Calculated properties

PBEsol gives the (100) surface of BaPdO3 (C2/m) (4.9 Å film) a surface energy of 0.54 J/m².
r2SCAN gives the Cu₈Al₃ (100) surface (C2/m) (thickness t = 11.9 Å) a surface energy of 1.93 J/m².
WC predicts that the Au₃Ag₂Sn₃ (101̄1) surface (P6₃/mcm) (thickness t = 11.2 Å) (remark: doubtful: it includes the strain energy of another functional's geometry) has a surface energy of 0.89 J/m².
PBEsol gives the Ga₅P₂Sb₃ (010) surface (Imm2) (thickness t = 10.3 Å) a surface energy of 0.56 J/m².
SevenNet-0 (machine-learned potential) gives the (10-10) surface of Co2NiGa3 (P-3m1) (10.5 Å film) a surface energy of 1.37 J/m².
HSE06 gives the (101) surface of Au5Ag4Ge (P4/mmm) (11.4 Å film) (remark: doubtful: it includes the strain energy of another functional's geometry) a surface energy of 0.87 J/m².
optB86b-vdW gives the KPbF₂Br (110) surface (Cmcm) (thickness t = 10.8 Å) (remark: doubtful: it includes the strain energy of another functional's geometry) a surface energy of 0.38 J/m².
HSE06 predicts that the (111) surface of Fe2Rh6B (Fm-3m) (8.9 Å film) (remark: doubtful: it includes the strain energy of another functional's geometry) has a surface energy of 2.08 J/m².
r2SCAN predicts that the Rh₂Sn₃ (112̄0) surface (P6₃/mmc) (thickness t = 4.2 Å) has a surface energy of 1.10 J/m².
HISS+SOC predicts that the TaW₂Mo (110) surface (F4̄3m) (thickness t = 11.2 Å) (remark: doubtful: it includes the strain energy of another functional's geometry) has a surface energy of 3.70 J/m².
r2SCAN+SOC predicts that the HgGa₂Po₄ (101) surface (I4̄2m) (thickness t = 11.0 Å) (remark: doubtful: it includes the strain energy of another functional's geometry) has a surface energy of 0.30 J/m².
PET-OMat-S (machine-learned potential) predicts that the La₃Pd₂Sn₄ (010) surface (C2/m) (thickness t = 9.4 Å) has a surface energy of 0.84 J/m².
rigid-ion Morse (force field) gives the SnGeO₄ (001) surface (C2/m) (thickness t = 22.3 Å) a surface energy of 1.04 J/m².
PBEsol predicts that the SrSiV₂O₈ (101̄0) surface (P3̄) (thickness t = 13.8 Å) has a surface energy of 0.85 J/m².
r2SCAN gives the (110) surface of TiMoSi4 (C2/m) (10.1 Å film) a surface energy of 1.49 J/m².
vdW-DF-cx gives the Zn₂NBr (100) surface (Pna2₁) (thickness t = 12.4 Å) (remark: doubtful: it includes the strain energy of another functional's geometry) a surface energy of 0.96 J/m².
LDA gives the (001) surface of AgNiO2 (C2/c) (9.9 Å film) (remark: doubtful: it includes the strain energy of another functional's geometry) a surface energy of 1.04 J/m².
MACE-MPA-0 (machine-learned potential) predicts that the (10-10) surface of Ta3V3Rh2 (R32) (8.0 Å film) has a surface energy of 2.48 J/m².
MACE-MPA-0 (machine-learned potential) predicts that the RuIr₂NiAl₄ (110) surface (P4mm) (thickness t = 10.5 Å) has a surface energy of 1.97 J/m².
PBEsol gives the (100) surface of VTe4 (P4/mcc) (19.1 Å film) (remark: doubtful: the cells may differ in a second way, such as a distortion that only some of them made, so their differences needn't come from the stated change) a surface energy of 0.17 J/m².
LDA gives the HfNbSn (001) surface (I4/mmm) (thickness t = 15.2 Å) (remark: doubtful: it includes the strain energy of another functional's geometry) a surface energy of 1.30 J/m².
r2SCAN gives the Fe₄CoAl₂ (0001) surface (R3̄m) (thickness t = 5.8 Å) (remark: doubtful: it includes the strain energy of another functional's geometry) a surface energy of 2.89 J/m².
r2SCAN gives the Mg₂Zn₃S₃Te₂ (112̄0) surface (R3m) (thickness t = 6.1 Å) a surface energy of 0.43 J/m².
TM predicts that the ScPtAg (001) surface (P4/nmm) (thickness t = 8.7 Å) (remark: doubtful: it includes the strain energy of another functional's geometry) has a surface energy of 1.79 J/m².
BLYP predicts that the SrAgBi (112̄0) surface (R3̄m) (thickness t = 10.0 Å) (remark: doubtful: it includes the strain energy of another functional's geometry) has a surface energy of 0.44 J/m².
HSE03 predicts that the (11-20) surface of Hf4C2SiGe (P-6m2) (8.1 Å film) (remark: doubtful: it includes the strain energy of another functional's geometry) has a surface energy of 2.30 J/m².
r2SCAN predicts that the Nb₇Rh₆ (101̄1) surface (R3̄m) (thickness t = 4.4 Å) has a surface energy of 2.62 J/m².
HSE06 gives the LaGa₃Al (100) surface (I4mm) (thickness t = 4.5 Å) (remark: doubtful: it includes the strain energy of another functional's geometry) a surface energy of 0.82 J/m².
rev-vdW-DF2 gives the (11-20) surface of Hf2GaC (R-3m) (8.1 Å film) (remark: doubtful: it includes the strain energy of another functional's geometry) a surface energy of 2.68 J/m².
BLYP gives the W₂IrRh (100) surface (I4/mmm) (thickness t = 7.7 Å) (remark: doubtful: it includes the strain energy of another functional's geometry) a surface energy of 2.65 J/m².
rVV10 gives the Ba₅Ga (110) surface (P4/mmm) (thickness t = 8.8 Å) a surface energy of 0.44 J/m².
r2SCAN gives the LaBiO₃ (010) surface (P2₁/c) (thickness t = 9.5 Å) a surface energy of 0.32 J/m².